Computed values

- CdO$_{5}$SiSn (C2/c): optB88-vdW conduction-band effective mass 0.29 m0